First-principles data

At the PBEsol level, a (11-20)-oriented surface of Al<sub>4</sub>PAs<sub>3</sub> [P3m1] (4.0 Å film) shows a surface energy of 0.68 J/m2.

According to PBEsol, a (100)-oriented surface of CoAl<sub>3</sub> [P4<sub>2</sub>/mnm] (12.4 Å film) has a density of states within about 0.2 eV of the Fermi level of 0.481 states/eV per atom.

At the r2SCAN level, VSnS<sub>3</sub>Se [Ima2] shows a lattice constant a of 7.668 Å, a lattice constant b of 10.37 Å and a lattice constant c of 6.728 Å.

At the HLE17 level, a (100)-oriented surface of Cs<sub>3</sub>H<sub>2</sub>F [I4/mmm] (8.7 Å film) shows an ionization potential of 3.97 eV.

At the HSE06 level, a neutral indium antisite on the gallium site (next to 4 Sb) in In<sub>3</sub>Ga<sub>3</sub>AsSb<sub>5</sub> [Cm] (36-atom cell) shows a density of states within about 0.4 eV of the Fermi level of 0.041 states/eV per atom.

According to PBEsol, gallium at the gold position in AuCu [Pmma] (1 in 16) has a density of states within about 0.4 eV of the Fermi level of 0.295 states/eV per atom.

According to BLYP, Nb<sub>2</sub>Ru [P-3m1] (remark: doubtful: it includes the strain energy of another functional's geometry) has a formation energy of -0.18 eV/atom.

According to r²SCAN+D4, a (010)-oriented surface of InGa<sub>3</sub>AlP<sub>5</sub> [Cm] (5.9 Å film) has a surface energy of 1.06 J/m2.

According to PBEsol, As substituting for Sn in Ba2SnBiO6 [Fm-3m] (1 in 4) has a density of states within about 0.4 eV of the Fermi level of 0.073 states/eV per atom.

At the r2SCAN level, a (11-20)-oriented surface of Mg<sub>2</sub>InN [R-3m] (9.6 Å film) shows a surface energy of 1.18 J/m2.

According to mBJ, hafnium at the vanadium position in alpha-Zn<sub>3</sub>V<sub>2</sub>O<sub>8</sub> (1 in 4) has a largest spin moment on one atom of 0.176 μB.

According to HSE06, FeNiGe [P-62m] has a density of states within about 0.4 eV of the Fermi level of 0.288 states/eV per atom, a spin polarisation near the Fermi level of -12.89 % and a largest spin moment on one atom of 3.096 μB.

According to HSE06, vanadium at the cadmium position (site 1 of 3) in Mg<sub>3</sub>Cd<sub>3</sub>Se<sub>2</sub>Te<sub>4</sub> [P3m1] (1 in 9) has a theoretical widest gap near the Fermi level of 1.749 eV, a theoretical gap between filled and empty levels of 1.749 eV, a net spin moment of the cell of 3 μB and a largest spin moment on one atom of 2.597 μB.

At the r2SCAN level, the neutral nickel vacancy in TaNi<sub>4</sub>P<sub>2</sub> [P4<sub>2</sub>/mnm] (28-atom cell) shows a mean outward shift of the defect site's first shell of neighbours of -0.052 Å and a largest shift of a host atom of 0.154 Å.

According to mBEEF, the (110) surface of LaLu2AlO6 [Pmn21] (9.3 Å film) has an ionization potential of 4.64 eV.

According to r2SCAN, the (001) surface of PtCu [I41/amd] (15.2 Å film) has a mean distance to the nearest neighbour of 2.658 Å, a distance between the film's outermost nuclei of 13.29 Å and a shortest distance between two atoms of 2.646 Å.